Calculated properties

amorphous InGaZnO4, O atom (bonded to 1 In and 2 Zn; 2.97 Å from the defect) at an O vacancy with one H 2.2 Å away (charge -1; as H on metal; the missing O was bonded to 1 In, 1 Ga and 1 Zn; the metals nearest to the vacant site are In at 1.6 Å, Ga at 1.7 Å, Zn at 2.5 Å, Zn at 2.7 Å and Ga at 3.7 Å); r2SCAN meta-GGA (remark: not checked against measurements; a learned potential made the glass; metals trap two of the electrons, and in HSE06 such forms are almost never as stable as charge +1; without the cell's charged background, about 0.2 eV higher per unit of positive charge; with the core hole its sign may differ); O 1s binding energy shift in the initial-state approximation, relative to the O mean in the pristine film -0.35 eV; defect-induced initial-state shift in the O 1s binding energy of the same atom -0.04 eV
β-phase Si₃N₄(0001) (areal densities: OH 6.0 nm⁻², NH 6.0 nm⁻²), ordered monolayer of the aminosilane C15H35NOSi (O-H* + R-SiMe2(NMe2) → O-SiMe2R* + HNMe2, R = 11-hydroxyundecyl), 2 × 10¹⁴ molecules/cm², 1 per cell; r2SCAN+rVV10 on rev-vdW-DF2 geometries (remark: this kind of calculation missed its lab check; such changes were mostly too negative); Φ_coated − Φ_uncoated (step in E_vac at zero band bending) -1.58 eV
CH₂CCH(CH₂)O on Rh(100); rev-vdW-DF2 (remark: this method missed its lab check); formation energy relative to CH₄(g), H₂O(g) and H₂(g) 3.77 eV
missing O atom near the interface of an Al₂O₃ film on GaN(0001), GaN(0001)/a-Al₂O₃, Ga face, interface 1, distance 2.7 Å into a-Al₂O₃; TASK (remark: one site in one model; one charge is only metastable; includes a wider rearrangement of the stack; a nearby site is lower; a lower state of another sort isn't counted; a lower structure may be missing; the same calculation in HSE06 missed its lab check); thermodynamic charge transition level ε(+2/0) referenced to the GaN valence band maximum 3.13 eV
germanium, defect pair of N at a substitutional site and an O interstitial defect, total magnetization (μB): 1 for q = 0, 0 for q = -1; HSE06 hybrid DFT (remark: from an extrapolated curve; such barriers missed their lab check, and real ones can be far lower); classical electron capture barrier at charge 0 from the configuration coordinate diagram 0.02 eV; Marcus barrier for conduction-band electron capture by the 0 charge state 0.01 eV; classical barrier for hole capture at charge state -1 (configuration-coordinate diagram) 0.00 eV; Marcus barrier height for hole trapping at the defect with charge -1 0.00 eV
otherwise H-covered Si(111), band of the Si-Si stretch of SiH3 bonded to Si (mixed with the Si-Si stretch of SiH2 bonded to two Si; motion of the slab's own bonds; one mode per cell) at the reacting site after the step Si2H6(g) → Si2H5* + H* (at two neighbouring top atoms (bare Si and bare Si)), 1.2 nm² cell; r2SCAN+rVV10 (remark: the product may have lower forms); average length of the bonds undergoing the stretching vibration 2.341 Å; Cartesian interatomic force constant along the bond 9.3 eV/Å²
Ru2Al3 (I4/mmm), Pd on Ru's site; r2SCAN meta-GGA (remark: not checked against measurements); Pd impurity formation energy, referenced to bulk Pd and bulk Ru -0.31 eV
hydroxylated α-Al₂O₃(0001) (15.3 bridging OH/nm²), O atom (in C2H6AlO; bonded to C and Al; accepting an H bond from O) of the adsorbed product of the step O-AlMe2* + H2O2 → O-AlMe(OMe)* + H2O (earlier: AlMe3 monomer binds at O-H and loses Me as CH4), coverage = 0.73/nm2; HSE06 ΔSCF on r2SCAN+rVV10 geometries (remark: not checked against measurements; the product may have lower forms); O 1s core-level shift (CLS) referenced to the O with H and O as bonded neighbors in isolated gas-phase H₂O₂ -5.50 eV